First-principles data

When CsKSi2 (space group P23) is calculated with HSE06, the theoretical least direct gap is 1.75 eV.
When Ba4Sr12LaAsS16 (space group I4/m) is calculated with HSE06, the theoretical least direct gap is 1.65 eV and the theoretical band gap with spin-orbit coupling is 1.63 eV.
When CuBO2 (space group I-42d) is calculated with HSE06, the theoretical least direct gap is 3.10 eV.
When BeZnGe2As4 (space group I-4) is calculated with HSE06, the theoretical least direct gap is 1.59 eV and the theoretical band gap with spin-orbit coupling is 1.19 eV.
We ran HSE06 on Cu3SbS3 (space group P213) and found that its theoretical least direct gap is 2.25 eV. As measured, Cu3SbS3 (I-43m) has a band gap of 1.0 eV (approximate).
When K2Li2BaNiAs2S2 (space group Pmma) is calculated with r2SCANh, the theoretical least direct gap is 1.17 eV, the theoretical band gap with spin-orbit coupling is 1.15 eV, the density is 3.53 g/cm³ and the energy above competing phases is 51 meV/atom.
We ran HSE06 on Mg7Zn2As2Te6 (space group P-4m2) and found that its theoretical least direct gap is 1.62 eV.
When SrHfN2 (space group P63/mmc) is calculated with HSE06, the theoretical least direct gap is 2.03 eV and the theoretical band gap with spin-orbit coupling is 1.44 eV.
We ran HSE06 on CeZnV2O8 (space group C2/m) and found that its theoretical least direct gap is 3.60 eV, its density is 4.33 g/cm³ and its energy above competing phases is 38 meV/atom.
When Li2CdSe2 (space group P42/nmc) is calculated with HSE06, the theoretical least direct gap is 2.48 eV and the theoretical band gap with spin-orbit coupling is 2.34 eV.
When potassium tellurite (space group P-3) is calculated with HSE06, the theoretical least direct gap is 4.98 eV and the theoretical band gap with spin-orbit coupling is 4.73 eV.
When orthorhombic perovskite GdRhO3 is calculated with HSE06, the theoretical least direct gap is 2.49 eV.